Computed values

Compound, Space group, Functional, Result
Sc2RuHg, Fm-3m, r²SCAN, B0 121 GPa
Ca2CeO4, Pbam, HSE, formation energy from the elements -3.17 eV atom⁻¹